Calculated properties

## amorphous InGaZnO4, O atom (bonded to 3 In; 2.66 Å from the defect) at an O vacancy holding one H (charge +1; as H on metal; the missing O was bonded to 3 In and 1 Ga; nearest metals Ga at 1.9 Å, In at 2.2 Å, In at 2.4 Å, In at 2.6 Å and Ga at 3.6 Å)
DFT (r2SCAN) results
remark: such values missed their lab check; a learned potential made the glass
nuclear quadrupole coupling constant C_Q of ¹⁷O: 5.07 MHz
asymmetry parameter η of the electric field gradient tensor: 0.44